| Formula | Symmetry | Functional | Result |
|---|---|---|---|
| Ag2AsS3 | Imm2 | r2SCAN | mean Bader basin volume (Ag) 21.9 Å³; mean Bader basin volume (As) 17.6 Å³; mean Bader basin volume (S) 24.8 Å³ |
| triclinic RbAcSn$_{2}$Cl$_{8}$ | P$\bar{1}$, No. 2 | r2SCAN+rVV10 | mean Bader basin volume (Rb) 27.1 Å³; mean Bader basin volume (Ac) 24.5 Å³; mean Bader basin volume (Sn) 24.4 Å³; mean Bader basin volume (Cl) 29.7 Å³ |
| rhombohedral Sr$_{12}$RhAu$_{6}$ | R$\bar{3}$, No. 148 | r2SCAN | mean Bader basin volume (Sr) 26.1 Å³; mean Bader basin volume (Rh) 54.7 Å³; mean Bader basin volume (Au) 57.0 Å³ |
| triclinic Ca$_{2}$Fe(BO$_{3}$)$_{2}$ | P$\bar{1}$, No. 2 | r2SCAN+U | mean Bader basin volume (Ca) 11.6 Å³; mean Bader basin volume (Fe) 9.3 Å³; mean Bader basin volume (B) 1.5 Å³; mean Bader basin volume (O) 13.5 Å³ |
| NiSnTe | Pmn21 | r2SCAN | mean Bader basin volume (Ni) 14.3 Å³; mean Bader basin volume (Sn) 22.9 Å³; mean Bader basin volume (Te) 27.6 Å³ |
| CsMnNpCl6 | Imma | r2SCAN+U | mean Bader basin volume (Cs) 42.7 Å³; mean Bader basin volume (Mn) 11.2 Å³; mean Bader basin volume (Np) 21.5 Å³; mean Bader basin volume (Cl) 33.8 Å³ |
| monoclinic Rb$_{2}$TlVCl$_{6}$ | P2$_{1}$/m, No. 11 | r2SCAN+U+rVV10 | mean Bader basin volume (Rb) 28.1 Å³; mean Bader basin volume (Tl) 31.0 Å³; mean Bader basin volume (V) 9.3 Å³; mean Bader basin volume (Cl) 30.7 Å³ |
| half-Heusler TiCoAs | F-43m | r2SCAN | mean Bader basin volume (Ti) 10.0 Å³; mean Bader basin volume (Co) 13.4 Å³; mean Bader basin volume (As) 19.8 Å³ |